First-principles data

## ScBC in No. 194
the RPA on formation and cohesion (on r²SCAN's orbitals) results
RPA atomization energy per atom: 6.19 eV per atom
ΔE$_f$^RPA: -0.64 eV per atom

## CoFe$_7$ in No. 229
the RPA on formation and cohesion (on r²SCAN's orbitals) results
RPA atomization energy per atom: 4.28 eV per atom

## Rh$_4$YGe$_6$ in No. 121
the RPA on formation and cohesion (on r²SCAN's orbitals) results
RPA atomization energy per atom: 5.12 eV per atom
ΔE$_f$^RPA: -0.566 eV per atom

## Li$_3$AlB$_2$O$_6$ in No. 2
the RPA on formation and cohesion (on r²SCAN's orbitals) results
RPA atomization energy per atom: 5.52 eV per atom
ΔE$_f$^RPA: -2.738 eV per atom